First-principles data

- monoclinic ZrO₂ (P2₁/c), Hᵢ center: r2SCAN with HSE06 band edges transition level above valence band (+1/-1) 3.91 eV, transition level below conduction band (+1/-1) 1.30 eV
- rhombohedral SrBaO₂ (R3̄m), La_Sr center, growth conditions most conducive to defect formation: r2SCAN with HSE06 band edges formation energy with Fermi level at valence band top (charge +1) -3.85 eV, formation energy with Fermi level at valence band top (charge 0) 0.14 eV